Computed values

S on O's site next to interstitial N in monoclinic HfO2 (space group P21/c) was studied in DFT (r2SCAN) (remark: S_O–N_i(+1) can rearrange into a lower defect; S_O–N_i(0) can rearrange into a lower defect; S_O–N_i can rearrange into a lower defect; a level of S_O–N_i may be missing), where its metastable donor level (+/0) above Ev equals 2.53 eV. Within hybrid DFT (HSE06), N on O's site next to Si on Zr's site in monoclinic ZrO2 (space group P21/c) is found to have a metastable double donor level (2+/+) above Ev of 2.37 eV, a metastable double donor level (2+/+) below Ec of 2.84 eV, a metastable donor level (+/0) above Ev of 2.58 eV, a metastable donor level (+/0) below Ec of 2.63 eV, a metastable acceptor level (0/−) above Ev of 1.82 eV and a metastable acceptor level (0/−) below Ec of 3.39 eV.